First-principles data

[GGA-PBEsol] CoPt₃Cu₂ [P3m1, #156], substitutional iridium impurity at the platinum site (next to 3 Co and 9 Pt), 16.7% Ir: lattice constant a = 2.680 Å, lattice constant c = 12.76 Å, mean distance from the doped site to its 12 nearest neighbours = 2.668 Å, change in volume per atom = -0.725 %
[GGA-PBE] CsRbO6Cl2 [R3m], Te substituting for Cl (site 2 of 2), 1 in 6: lattice constant a = 6.377 Å, lattice constant c = 18.07 Å, mean distance from the doped site to its 3 nearest neighbours = 1.857 Å, change in volume per atom = 1.056 %
[r2SCAN+D3(BJ)] HfSn3S8 [P-3m1]: highest zone-centre vibration of the computed cell = 339.5 cm⁻¹, energy of mixing from HfS2 and SnS2 in the P-3m1 structure = 47.98 meV/atom
[PBE+D3(BJ)] LiMg [Amm2, #38], under -1.5% of biaxial strain in the (10-10) plane: density of states within about 0.4 eV of the Fermi level = 0.452 states/eV per atom